Compound  Space group  System  Functional  Remark  Result
rhombohedral B2GeMgO6  R-3  +1.5% shear, axes [1-100] and [0001]  TPSS  -  hole conductivity effective mass (directional harmonic mean) 1.483 m₀; E_strain 0.429 meV atom⁻¹; shear stress component 1.062 GPa
NaAc2FeO6  Fm-3m  -  HSE06  not the ground state; doubtful  hole conductivity effective mass (directional harmonic mean) 3.589 m₀
monoclinic C2I4O2Pt2  C2/c  (001) plane strained biaxially by -0.75%  rVV10  doubtful  hole conductivity effective mass (directional harmonic mean) 1.971 m₀
monoclinic magnesium aluminum manganese sulfide (Mg2Al2MnS6)  C2/m  -  PBEsol+SOC  doubtful  hole conductivity effective mass (directional harmonic mean) 1.352 m₀
rhombohedral strontium orthovanadate  R-3m  (0001) plane strained biaxially by +1.5%  HSE06  doubtful  hole conductivity effective mass (directional harmonic mean) 2.235 m₀
monoclinic BiH2I4La  C2/m  -  vdW-DF-C09  -  hole conductivity effective mass (directional harmonic mean) 0.893 m₀
tetragonal strontium tin hafnium oxide (SrSnHf2O6)  P4/mmm  -  r2SCAN  doubtful  hole conductivity effective mass (directional harmonic mean) 1.536 m₀
tetragonal calcium tin telluride (CaSnTe2)  P4/mmm  -  TASK  -  hole conductivity effective mass (directional harmonic mean) 0.052 m₀
trigonal rubidium mercury thallium chloride (RbHgTlCl6)  P312  lattice fixed to that of CsHgTlCl6  PBEsol  doubtful  hole conductivity effective mass (directional harmonic mean) 4.415 m₀
tetragonal trizinc diphosphide  -  at 10 gigapascals  PBEsol  doubtful: the gap is so narrow that the bands may be inverted  hole conductivity effective mass (directional harmonic mean) 0.236 m₀
tetragonal GeN8Si4Zr  I-4  -  BEEF-vdW  doubtful  hole conductivity effective mass (directional harmonic mean) 2.073 m₀
monoclinic C8H4N2  P21/c  -  rVV10  -  hole conductivity effective mass (directional harmonic mean) 1.876 m₀
chalcopyrite magnesium germanium diphosphide  -  -  SCAN  -  hole conductivity effective mass (directional harmonic mean) 0.303 m₀
Mg2HgZn2Se5  I-4m2  -  r2SCAN-L  -  hole conductivity effective mass (directional harmonic mean) 0.415 m₀
monoclinic titanium tin sulfide (Ti4SnS10)  C2/m  -  r2SCAN+D3(BJ)  doubtful  hole conductivity effective mass (directional harmonic mean) 0.780 m₀
monoclinic yttrium lutetium tantalum oxide (Y3Lu3Ta2O14)  C2  +1.2% shear, axes [010] and [001]  PBEsol  -  hole conductivity effective mass (directional harmonic mean) 1.771 m₀; E_strain 0.562 meV atom⁻¹; shear stress component 1.159 GPa
N  C2/c  at 6 GPa  BEEF-vdW  -  hole conductivity effective mass (directional harmonic mean) 3.531 m₀
orthorhombic C4FeO4  Ibam  +2% strain applied along the [100] axis  rev-vdW-DF2  -  hole conductivity effective mass (directional harmonic mean) 2.440 m₀; E_strain 0.060 meV atom⁻¹; σ_uniaxial (tensile > 0) 0.354 GPa
monoclinic Ca4SeSr2Te5  C2/m  +2% strain applied along the [010] axis  r2SCAN  -  hole conductivity effective mass (directional harmonic mean) 0.384 m₀; E_strain 2.254 meV atom⁻¹; σ_uniaxial (tensile > 0) 1.116 GPa
rhombohedral zinc tin selenide (ZnSnSe)  R3m  -  r2SCAN  doubtful: it relaxed to a cell whose proportions differ from the given one's by over 8%  hole conductivity effective mass (directional harmonic mean) 0.738 m₀
tetragonal cesium magnesium tin sulfide (Cs2MgSnS4)  I-42m  -  WC  -  hole conductivity effective mass (directional harmonic mean) 0.739 m₀
NaMg2AlSeS3  Cm  -2% biaxial strain in the (010) plane  mTASK  -  hole conductivity effective mass (directional harmonic mean) 2.199 m₀
monoclinic AgO8P3  C2/m  -  LDA  doubtful: it relaxed to a cell whose proportions differ from the given one's by over 8%  hole conductivity effective mass (directional harmonic mean) 3.791 m₀
orthorhombic Al2As6Ga5InP2  Fmm2  (001) plane strained biaxially by -3%  r2SCAN  -  hole conductivity effective mass (directional harmonic mean) 0.188 m₀; E_strain 16.92 meV atom⁻¹; mean in-plane normal stress in the tension-positive convention -4.052 GPa
triclinic C16H12N8Se2  P-1  at 1.5 gigapascals  r2SCAN+D3(BJ)  doubtful  hole conductivity effective mass (directional harmonic mean) 3.169 m₀
rhombohedral Al4CCl6O  R3m  -  LDA  doubtful  hole conductivity effective mass (directional harmonic mean) 1.400 m₀
monoclinic C4H5ClN2O4  P21/c  at 3 gigapascals  r2SCAN+D3(BJ)  doubtful  hole conductivity effective mass (directional harmonic mean) 6.351 m₀
Sn3Pt2S7Se3  P3m1  -  r2SCAN+D3(BJ)  -  hole conductivity effective mass (directional harmonic mean) 1.778 m₀
orthorhombic-I hafnium(IV) oxide  -  -  r2SCAN  -  hole conductivity effective mass (directional harmonic mean) 2.129 m₀
trigonal hafnium zirconium tin oxide (HfZrSnO6)  P3m1  -  r2SCAN  -  hole conductivity effective mass (directional harmonic mean) 0.963 m₀
RbCrS2O8  P-3  -  PBEsol  doubtful  hole conductivity effective mass (directional harmonic mean) 8.809 m₀
tetragonal lead zinc telluride (PbZn3Te4)  I-42m  -  PBEsol  -  hole conductivity effective mass (directional harmonic mean) 0.522 m₀; elastic constant C11 54.16 GPa; elastic constant C12 36.29 GPa; elastic constant C13 36.26 GPa; elastic constant C33 50.48 GPa